Calculated properties

MS1 predicts that an As-on-Sb substitution (AsSb) in orthorhombic InMg2SbN4 [Pmn21, orthorhombic] (substituted fraction x = 1/4) has a calculated widest gap in the density of states around E_F of 1.575 eV and a calculated HOMO-LUMO gap of 1.575 eV.
HSE predicts that a neutral Ba interstitial in Ba2MgAu3Zn4 [P-4m2] (30-atom cell, from the pure elements) (remark: doubtful: it includes the strain energy of another functional's geometry) has a formation energy of 3.11 eV.
CAM-B3LYP predicts that a Sb-on-Ge substitution (SbGe) in monoclinic SnLi2GeS4 [Cm, monoclinic] (substituted fraction x = 1/4) has a calculated HOMO-LUMO gap of 3.476 eV, a total magnetization of the cell of 1 μB and a largest on-site spin moment of 0.289 μB.
r²SCAN gives a neutral In monovacancy (VIn) (site 2 of 2) in orthorhombic In4TlI5 [Immm, orthorhombic] (30-atom host supercell) a mean radial shift ⟨Δr⟩ of the defect's first neighbours (negative if inward) of 0.117 angstrom and a maximum host-atom displacement Δr_max of 0.248 angstrom.
GGA-PBEsol gives monoclinic WMo4NbCN5 [Pm, monoclinic] an enthalpy of formation of -0.60 eV atom⁻¹.
DFT-LDA gives monoclinic InZr3C [C2/m, monoclinic] a calculated band gap of 0.00 eV.
PBEsol+SOC predicts that a P-on-O substitution (PO) (4-fold site) in orthorhombic ZnGeO3 [Pnma, orthorhombic] (substituted fraction x = 1/24) has a total magnetization of the cell of 0.999 μB, a largest on-site spin moment of 0.272 μB and a largest orbital moment magnitude on any atom of 0.001 μB.
GGA-PBEsol gives NpSi3 [P4/mmm] a unit-cell edge length a of 3.980 angstrom and a c of 3.922 angstrom.
r²SCAN gives a Hf-on-W substitution (HfW) (site 1 of 2) in trigonal MoW2TaP4 [P3m1, trigonal] (substituted fraction x = 1/8) a substitution energy E_sub of -1.84 eV.
GGA-PBEsol gives the hexagonal WCa3N3(0001) surface [P63/m, hexagonal] (thickness t = 10.0 Å) a work function of 2.85 eV.
HSE predicts that the monoclinic NbAlO4(110) surface [C2/c, monoclinic] (thickness t = 8.6 Å) has a calculated minimum direct energy gap of 3.909 eV.
MS-B86bl gives a freestanding sheet of monoclinic ZrTeS4 [C2/m, monoclinic] (3-layer-thick film) a calculated minimum direct energy gap of 1.265 eV.
MS1 gives an Au-on-Ni substitution (AuNi) in D019 InNi3 (substituted fraction x = 1/18) (remark: doubtful: it includes the strain energy of another functional's geometry) a substitution energy E_sub of 0.06 eV.
PET-MAD-S 1.6 (machine-learned potential) gives monoclinic Sb3TeSe [P2/m, monoclinic] (remark: doubtful: it relaxed to a cell whose proportions differ from the given one's by over 8%) an arithmetic mean of the Voigt and Reuss shear moduli of 16.58 GPa, a Hill Young's modulus E_H of 44.07 GPa, a highest zone-center phonon frequency of the computed cell of 162.8 cm-1, an enthalpy of mixing ΔH_mix from the R-3m end members Sb3Te2 and Sb3Se2 of 5.066 meV per atom, a Poisson's ratio (Hill) of 0.329 and an isotropic aggregate V_P of 3.205 km/s.
r²SCAN gives an In-on-Al substitution (InAl) (site 2 of 2) in rhombohedral AlGa2As3 [R3, rhombohedral] (substituted fraction x = 1/4) a calculated widest gap in the density of states around E_F of 0.964 eV and a calculated HOMO-LUMO gap of 0.964 eV.
DFT-LDA predicts that a (001) surface slab of ZrCr2S4 (about 11 Å thick, orientation given in the ordered crystal's axes, with selenium in place of the outermost sulfur) has an average DOS within approximately ±0.2 eV of the Fermi level of 0.711 states/eV per atom, a spin polarization near the Fermi level of 8.09 % and a largest on-site spin moment of 1.486 μB.
r²SCAN predicts that Y2Pt5Si2 [P4/mmm] has a unit-cell edge length a of 4.149 angstrom and a c of 8.963 angstrom.
r2SCAN+SOC predicts that the monoclinic Ag2Pd3Pt(100) surface [P21/m, monoclinic] (thickness t = 7.9 Å) has a calculated band gap of 0.00 eV.
GGA-PBEsol gives a neutral C interstitial in CaNi2 [P63/mmc] (36-atom cell) (remark: doubtful: the average over energy may be far from the value at the Fermi level itself, and can even change the other way) an average DOS within approximately ±0.4 eV of the Fermi level of 0.861 states/eV per atom.
vdW-DF gives perovskite CaCsH3 [Pm-3m, cubic] a Poisson's ratio (Hill) of 0.164, an isotropic aggregate V_P of 4.103 km/s, an isotropic aggregate V_S of 2.602 km/s and an elastic Debye temperature θ_D of 311.0 K.
SOGGA gives the (001) surface of NaMoF6 [Fm-3m] (8.4 Å film) an E_vac − E_CBM of 5.27 eV.
r²SCAN gives Mg2Rh9Zn [P4/mmm] an average DOS within approximately ±0.4 eV of the Fermi level of 1.057 states/eV per atom.
DFT-LDA predicts that Pb substituting for Pd in PdNiGe [P4/nmm] (1 in 8) (remark: doubtful: it includes the strain energy of another functional's geometry) has a substitution energy E_sub of 3.57 eV.
r2SCAN+rVV10 predicts that a Ga-on-Mo substitution (GaMo) (next to 3 Se and 3 Te) in a sheet of MoTaSe3Te (substituted fraction x = 1/6) (remark: doubtful) has a work function of 5.21 eV.